Simulation summary

Within rev-vdW-DF2//r2SCAN+rVV10, the reaction O-H* + Hf(NMe2)4 → O-Hf(NMe2)3* + HNMe2 (Hf(NMe2)4 = tetrakis(dimethylamido)hafnium) at a full inhibitor layer of (dimethylamino)trimethylsilane (bound by SiMe3(NMe2) + H* → SiC3H9* + C2H7N; 2.8 per nm²), less one molecule per cell, on wurtzite CoO(0001) with 5.7 bridging OH per nm² (a model of cobalt's native oxide) (1.40 nm² cell) (remark: not checked against measurements; this method nearly closes the oxide's gap) is found to have a saddle-point energy relative to the isolated reactants of -0.17 eV, an activation barrier relative to the adsorbed state of 0.02 eV, an E(adsorbed products) − E(separated reactants) of -1.01 eV and an overall reaction energy, separated reactants to separated products of -0.83 eV. The reaction N-H* + Hf(MeCp)2Me(OMe) → N-Hf(MeCp)2(OMe)* + CH4 (Hf(MeCp)2Me(OMe) = methoxo(methyl)bis(methylcyclopentadienyl)hafnium) on Si(100)-(2×1):NH2,H (one pair per dimer, NH2 confined to one side of the dimer row) (surface cell area 1.18 nm², p = 10 Pa) was studied in transition-state theory on HSE06-D3(BJ)//r2SCAN+rVV10 (remark: r2SCAN+rVV10 missed its lab check on sticking probabilities; crowded by its periodic images), where its Arrhenius activation energy Ea with the adsorbed state as initial state, T = 250 °C equals 1.02 eV and its log k (base 10, k in s⁻¹) for the surface reaction from the adsorbed state at 250 °C equals 1.7. Bis(ethylcyclopentadienyl)ruthenium adsorbed on a full inhibitor layer of pentanenitrile (bound by BuCN → C5H8N* + ½ H2; 2.8 per nm²), less one molecule per cell, on clean TiN(100) (surface cell area 1.78 nm², p = 10 Pa) was studied in transition-state theory on rev-vdW-DF2//r2SCAN+rVV10 (remark: not checked against measurements; its electronic state is in doubt; with estimated vibrations), where its log10(equilibrium coverage) of the molecularly adsorbed species at 250 °C, as a fraction of sites and with reactions neglected equals -3.1. The reaction Ir(acac)3 → Ir(acac)2* + acac* (Ir(acac)3 = tris(acetylacetonato)iridium) on bare Ru(0001) (1.57 nm² cell, gas at 10 Pa) was studied in transition-state theory on rev-vdW-DF2//r2SCAN+rVV10 (remark: this method missed its lab check on sticking probabilities; crowded by its periodic images; the adsorbed molecule has a nearly broken bond; with estimated vibrations), where its log k (base 10, k in s⁻¹) for the surface reaction from the adsorbed state at 250 °C equals 0.9. The reaction [C6H5N]H* + HfCl4 → [C6H5N]HfCl3* + HCl at a full inhibitor layer of aniline (bound by aniline → C6H6N* + ½ H2; 2.7 per nm²), less one molecule per cell, on clean W(110) surface (A = 1.48 nm² per cell) was studied in r2SCAN+rVV10 (remark: not checked against measurements; from a constrained structure, not a true saddle), where its saddle-point energy relative to the isolated reactants equals -1.46 eV and its activation barrier relative to the adsorbed state equals 1.22 eV. The reaction [C6H5N]H* + Y(MeCp)3 → [C6H5N]Y(MeCp)2* + MeCpH (Y(MeCp)3 = tris(methylcyclopentadienyl)yttrium) at a full inhibitor layer of aniline (bound by aniline + OH* → C6H6N* + H2O; 4.2 per nm²), less one molecule per cell, on amorphous HfO2 with 6.7 OH per nm² (1.19 nm² cell, gas at 10 Pa) was studied in transition-state theory on optB88-vdW//r2SCAN+rVV10 (remark: not checked against measurements; an unconfirmed saddle; one patch of a glass that a learned potential made; with estimated vibrations), where its Arrhenius activation energy Ea with the adsorbed state as initial state, T = 250 °C equals 2.10 eV, its log k (base 10, k in s⁻¹) for the surface reaction from the adsorbed state at 250 °C equals -9.1, its log kb (base 10, backward reaction, s⁻¹) at 250 °C equals 4.2 and its log10 of the reactive uptake coefficient at 250 °C equals -16.6. The reaction Ru(C6H6)* + H2 → Ru(H2)* + C6H6 (with the co-reactant's H-H bond parted) on hydroxylated monoclinic ZrO2(-111), with 4.5 bridging OH per nm², carrying the product of Ru(C6H6)(chd) → Ru(C6H6)* + chd (surface cell area 1.33 nm², p = 10 Pa) was studied in transition-state theory on optB88-vdW//r2SCAN+rVV10 (remark: not checked against measurements; a lower path may exist), where its Arrhenius activation energy Ea with the adsorbed state as initial state, T = 250 °C equals 0.68 eV, its log k (base 10, k in s⁻¹) for the surface reaction from the adsorbed state at 250 °C equals 5.3 and its log10 of the reactive uptake coefficient at 250 °C equals -12.6. Within transition-state theory on HSE06-D3(BJ)//r2SCAN+rVV10, (cyclopentadienyl)tris(dimethylamido)hafnium adsorbed on (101) face of α-cristobalite (SiO2) bearing 4.9 NH2 groups per square nanometer (surface cell area 1.63 nm², p = 10 Pa) (remark: not checked against measurements; the slab has a lower form; the surface is metastable, as it has a lower form) is found to have a log10(equilibrium coverage) of the molecularly adsorbed species at 250 °C, as a fraction of sites and with reactions neglected of -6.7. Within rev-vdW-DF2//r2SCAN+rVV10, bis(ethylcyclopentadienyl)ruthenium adsorbed on a full inhibitor layer of phenol (bound by phenol → C6H5O* + H*; 1.7 per nm²) on amorphous Si3N4 with 4.3 NH2 and 4.3 NH per nm² (1.16 nm² cell) (remark: not checked against measurements; one patch of a glass that a learned potential made; the slab has a lower form) is found to have an adsorption energy for molecular (undissociated) adsorption, negative if favorable of -0.95 eV. Within transition-state theory on r2SCAN+rVV10, the reaction Ir(MeCp)(chd) → Ir(chd)* + MeCp* (Ir(MeCp)(chd) = (1,3-cyclohexadiene)(methylcyclopentadienyl)iridium) at a full inhibitor layer of aniline (bound by aniline → C6H6N* + ½ H2; 5.4 per nm²), less one molecule per cell, on clean Cu(111) surface (surface cell area 1.48 nm², p = 10 Pa) (remark: not checked against measurements; a surface atom is drawn up, over an unknown barrier; from a constrained structure, not a true saddle; the inhibitors move aside, over an unknown barrier; with estimated vibrations) is found to have a log10 of the forward prefactor in s⁻¹ at 250 °C, with the adsorbed state as the initial state of 13.8 and a log k (base 10, k in s⁻¹) for the surface reaction from the adsorbed state at 250 °C of -17.0. Within transition-state theory on r2SCAN+rVV10, the reaction O-H* + Si3H8 → O-SiH(SiH3)2* + H2 on a-Al2O3 with a surface OH coverage of 7.2 per nm² (surface cell area 1.11 nm², p = 10 Pa) (remark: this method missed its lab check on sticking probabilities; a higher saddle may lie on the way; an unconfirmed saddle; an upper limit; from a constrained structure, not a true saddle; includes a surface proton's move; one patch of a glass that a learned potential made; other bonds change too; the slab has a lower form) is found to have a log10 of the net rate per site in s⁻¹ at 150 °C, ignoring competing reactions of -5.2, a log10 of the net rate per site in s⁻¹ at 250 °C, ignoring competing reactions of -4.6, a log10 of the net rate per site in s⁻¹ at 350 °C, ignoring competing reactions of -4.1 and a log10 of the net rate per site in s⁻¹ at 450 °C, ignoring competing reactions of -3.7. Within transition-state theory on r2SCAN+rVV10, the reaction PH2(tBu) → PH(tBu)* + H* (PH2(tBu) = (tert-butyl)phosphine) on Si0.5Ge0.5(100)(2×1) at 1 ML Cl coverage (one Cl on each dimer atom) (surface cell area 1.22 nm², p = 10 Pa) (remark: this method missed its lab check on sticking probabilities; a lower, reacted state exists; one random arrangement of the alloy; with estimated vibrations) is found to have a log10 of the forward prefactor in s⁻¹ at 250 °C, with the adsorbed state as the initial state of 13.4 and a log k (base 10, k in s⁻¹) for the surface reaction from the adsorbed state at 250 °C of 3.3.